First-principles data

With LAK on r2SCAN geometries, we obtain for an H atom (neighbours In at 1.75 Å (which has 3 O); nearest O at 2.97 and 2.97 Å) at an O vacancy holding one H (charge 0; as H on metal; the missing O was bonded to 2 In and 2 Zn; nearest metals In at 2.1 Å, Zn at 2.4 Å, In at 2.4 Å, Zn at 2.6 Å and Ga at 4.1 Å) in amorphous InGaZnO4 of low density (5.24 g/cm³) (remark: not checked against measurements; a learned potential made the glass; this form is never the stable one in HSE06) an isotropic ¹H hyperfine coupling of 14.1 MHz, a principal ¹H hyperfine value (smallest in size) of 8.1 MHz, a principal ¹H hyperfine value (middle in size) of 8.8 MHz and a principal ¹H hyperfine value (largest in size) of 25.4 MHz.